Simulation summary

harmonic transition-state theory on RPBE//rev-vdW-DF2 predicts that the reaction Ru(dmbd)(CO)3* + O* → Ru(CH3C(CH)C(CH2)CH3)(CO)3* + OH* on Ru(10-11) (dmbd: 2,3-dimethylbutadiene) has a log10 of the forward rate constant in s⁻¹ (200 °C, per site at unit coverages) of -2.1, a log10 of the forward rate constant in s⁻¹ (300 °C, per site at unit coverages) of 0.7, a log10 of the forward rate constant in s⁻¹ (400 °C, per site at unit coverages) of 2.7 and a log10 of the backward rate constant in s⁻¹ (300 °C, per site at unit coverages) of -0.7.